First-principles data

crystal; space group; system; functional; remark; result
Nb; Im-3m; Cu on Nb's site; DFT-r2SCAN; -; "Bader charge on Cu -0.87 e; Cu magnetic moment 0.0 μB; Ω_rel -5.8 Å^3; nearest Cu–Nb separation 2.85 Å"
hydroxylated α-Al2O3(0001), with 15.3 bridging OH per nm²; -; "surface O atom (bonded to H and 2 Al, and to Ru of the adsorbate; donating 2 H bonds to O; 0.1 Å above the adsorbate-free surface's top heavy atom) beside the adsorbed product of the step Ru(dmbd)(CO)3 → Ru(dmbd)(CO)2* + CO (dmbd = 2,3-dimethylbutadiene), coverage 0.73 per nm²"; r2SCAN ΔSCF on r2SCAN+rVV10 geometries; "its lab check passed, but had no case like this; the product may have lower forms"; "O 1s core ionization energy (relative to the vacuum level of the surface with no adsorbate, calibrated using one experimental peak) 535.70 eV; XPS chemical shift of O 1s from the substrate component 1.46 eV; ΔBE_initial(O 1s) vs. substrate peak 1.40 eV; final-state contribution to the O 1s core-level shift relative to the substrate peak 0.06 eV"